First-principles data

Q: What does r²SCAN give for TiB₄O₂N₄ in P3, trigonal?
A: The calculated band gap is 0.87 eV.

Task: estimate the HSE06 result for Mn₂SnO₆ in Pbcn, orthorhombic.
Answer: calculated band gap 3.06 eV

Task: estimate the HSE06 result for TlCl in Pm3̄m, cubic.
Answer: calculated band gap 2.73 eV
As measured, it has a band gap of 3.22 eV (indirect).

Task: estimate the HSE06 result for Ta₂VO₃(AsO₄)₃ in P2/c, monoclinic.
Answer: calculated band gap 3.56 eV